DFT results

| Crystal | Space group | Case | Method | Remark | Result |
|---|---|---|---|---|---|
| reaction MoF5(g) + 17/8 Si2H6(g) → MoSi2(s) + 1/4 SiF4(g) + 2 SiF2(g) + 51/8 H2(g) | - | - | optB88-vdW//rev-vdW-DF2 | this method missed its lab check, putting depositions too far uphill | electronic reaction energy -4.35 eV; reaction free energy with each gas at 1 bar (200 °C) -7.42 eV; reaction free energy with each gas at 1 bar (300 °C) -7.99 eV; reaction free energy with each gas at 1 bar (400 °C) -8.57 eV |
| hydroxylated rutile SnO2(110), 4.7 OH_t and 4.7 OH_b per nm² | - | surface Sn atom (bonded to 5 O, and to O of the adsorbate; 2.0 Å below the adsorbate-free surface's top heavy atom) beside the adsorbed product of the step OH* + MeSO3H → O3SMe* + H2O, adsorbed at an areal density of 0.78/nm² | r²SCAN ΔSCF on r²SCAN+rVV10 geometries | its lab check passed, but had no case like this; the product may have lower forms | core-level Sn 3d5/2 binding-energy shift (relative to the substrate's own line) 0.35 eV; initial-state part of the Sn 3d5/2 shift (relative to the substrate's own line) 0.21 eV; final-state (screening) part of the Sn 3d5/2 shift (relative to the substrate's own line) 0.14 eV |
| diamond cubic Si | Fd-3m | Ge on Si's site next to Se on Si's site, charge +1, spin 1/2, about C3v symmetry, nucleus: Se with 3 Si at 2.49 to 2.51 Å and 1 Ge at 2.66 Å, part of the defect, 2.66 Å from the atom with the most spin | r²SCAN on HSE06 geometries | probably depends on the cell's size; the isotropic part lacks core polarization; in a test radical the isotropic part was over 25% off the all-electron value | isotropic ⁷⁷Se hyperfine coupling a 1623 MHz; axial ⁷⁷Se hyperfine coupling b (A∥ = a + 2b) -1.73 MHz |
| Ge | - | In-vacancy pair (In_Ge–V_Ge), at the measured lattice, charge -2, spin 1/2, about C2h symmetry, nucleus: Ge with 3 Ge at 2.45 to 2.50 Å and 1 In at 2.86 Å, with the most spin, mean of 4 alike | r²SCAN on HSE06 geometries | probably depends on the cell's size; sensitive to the k-mesh; the isotropic part lacks core polarization | isotropic ⁷³Ge hyperfine coupling a -50.0 MHz; axial ⁷³Ge hyperfine coupling b (A∥ = a + 2b) -4.77 MHz |
| MgZnSe2 | P-4m2 | Sc on Zn's site, an ordered alloy | r²SCAN+rVV10 with HSE06 band edges | a further charge may be stable; this method missed its lab check | highest stable charge 1 e; lowest stable charge 0.00 e |
| amorphous In-Ga-Zn-O (In:Ga:Zn = 2:1:1) | - | Zn atom (bonded to 4 O; 3.30 Å from the defect) at interstitial H (charge +1; as a hydroxyl; nearest metals Zn at 2.6 Å, In at 2.7 Å, In at 3.0 Å, In at 3.0 Å and In at 3.0 Å) | r2SCAN | such values missed their lab check; a learned potential made the glass; includes a lasting rearrangement of the glass | quadrupole coupling C_Q of ⁶⁷Zn 16.3 MHz; field-gradient asymmetry η 0.69 |
| initially bare NiSi(010), in the setting Pnma, whose b is the shortest axis, after adsorbing 0.9 O per nm² | - | removal of one surface atom as NiO(g), 1.13 nm² cell | rev-vdW-DF2//r²SCAN+rVV10 | not checked against measurements; a rebuilt layer, which a real surface needn't reach; an upper bound; the starting surface has a lower form | removal energy (at the easiest site found, with any ligands taken from the surface) 7.36 eV |
| α-cristobalite SiO2(101) with 2.4 OSiMe3 and 2.4 OH per nm² | - | C atom (in a molecule with no bond to the surface; bonded to H, 2 C and Hf; one of 8 alike) of intact adsorbed Hf(MeCp)2Me(OMe), coverage 0.61 per nm² | r²SCAN ΔSCF on r²SCAN+rVV10 geometries | its lab check passed, but had no case like this; one of several forms of this termination | core-level C 1s binding energy (from the vacuum level of the adsorbate-free surface, calibrated to one measured line) 289.00 eV |
| a single W adatom on Ti(0001) under 3% of biaxial tension | - | - | RPBE | the same calculation in r2SCAN+rVV10 missed its lab check on metal adatoms; functionals disagree on its spin | adsorption energy from the free atom (negative if bound) -5.361 eV |
| Si2N2O | - | recoil event initiated on the nitrogen sublattice, single 20.6 eV recoil event, 200-atom sinoite supercell with a > b > c at 0 K, struck atom 3-fold coordinated by Si, momentum along [-0.82 0.89 1], at 38° to the direction of a bonded atom, initial line of flight passing 1.0 Å from the O atom 2.5 Å ahead | r2SCAN | not checked against measurements | potential energy over the perfect crystal's (at the trajectory's highest frame) 17.19 eV |
| O-deficient site (V_O) with 2 F added, close to the a-HfO2/a-In2O3 interface | - | 2.0 angstroms inside the HfO2 (amorphous) from interface 1 | HSE06 | one site in one model; a lower state of another sort isn't counted; a lower structure may be missing; its depth differs with its charge; not checked against measurements | binding energy (positive if bound) relative to 2 separate atoms of interstitial F 5.1 Å into the amorphous HfO2 (Fermi level at mid-gap of amorphous In2O3) 3.21 eV; binding energy (positive if bound) relative to 2 separate atoms of interstitial F 5.1 Å into the amorphous HfO2 (Fermi level at the CBM of amorphous In2O3) 3.21 eV |
| GaN | - | Li-P pair (Li_Ga–P_N), charge -2, C3v symmetry, local vibrational mode: the 6th highest of 7, 2-fold degenerate, in a phonon gap | r2SCAN | its lab check passed, but had no case like this | isotope shift of the harmonic wavenumber (⁶Li in place of ⁷Li at the defect's Li) 6.6 cm-1 |